Computed values

Sc4Zr2Cu8Be12Zn3 [C2/m]
functional: r²SCAN
energy of formation: -0.25 eV per atom

yttrium monosulfide (YS) [P4mm]
functional: r2SCAN+rVV10
density: 4.55 g/cm³
cohesive energy: 5.97 eV/atom
states at Fermi level: 0.437 per eV per atom
experiment: YS (cubic, Fm-3m): density = 4.92 g/cm³

BaLaAlTiO6 [P4mm]
functional: HSE
calculated least direct gap: 3.32 eV
calculated band gap with spin-orbit coupling: 3.20 eV

Be4PaN4 [P4/nbm], neutral N vacancy
functional: r2SCAN with the RPA's correction
energy of a vacancy of N with the RPA's correction: 4.66 eV

NbW2B [Cmcm], (101) surface
functional: r²SCAN
surface energy: 3.38 J/m²

TiRh3Al2 [C2/m]
functional: r²SCAN
energy of formation: -1.10 eV per atom

V48Ga15BC16 [Fmm2], (011) facet
functional: r²SCAN
surface energy: 2.54 J/m²

BeAl2SnN4 [Pc]
functional: r²SCAN
energy of formation: -1.03 eV per atom

Ba3SnSi3Se [R3c]
functional: r2SCAN+rVV10
density: 4.42 g/cm³
energy above competing phases: 82 meV/atom
cohesive energy: 4.33 eV/atom

Sc6InGa [Fm-3m]
functional: r²SCAN
volume: 22.2 Å³ per atom

Y3Zr2Sn2Sb [P4/nmm], (001) facet
functional: r²SCAN
remark: on (001), C next to Y, H to Sb and Y
barrier to splitting adsorbed CH4 in r2SCAN: 2.17 eV
barrier to splitting gaseous CH4 in r2SCAN: 2.02 eV
energy of CH4's fragments side by side in r2SCAN: 1.95 eV
transition-state energy for splitting CH4 in r2SCAN: 2.02 eV

CsBa14GdNi16O32 [Pm]
functional: r2SCAN+U
bulk modulus: 68 GPa